Simulation summary

r2SCAN run on an O vacancy with added H near the interface of amorphous SiO2 on amorphous InGaZnO4 (model 2), 1.7 Å into the amorphous SiO2 from interface 1 (remark: one site in one model; a metastable level in HSE06; the passivant doesn't stay bonded at the defect; a nearby site is lower; a lower state of another sort isn't counted; includes a wider rearrangement of the stack; the same calculation in HSE06 missed its lab check) finished: +2/+1 trap level above the valence band edge of amorphous InGaZnO₄ = 1.49 eV
TASK run on oxygen-vacancy–nitrogen complex near the interface of an amorphous Al₂O₃ film on amorphous InGaZnO₄, 5.1 Å into the a-Al₂O₃ from interface 2 (remark: one site in one model; a metastable level in HSE06; includes a wider rearrangement of the stack; the same calculation in HSE06 missed its lab check) finished: +3/+2 trap level above the valence band edge of amorphous InGaZnO₄ = 0.62 eV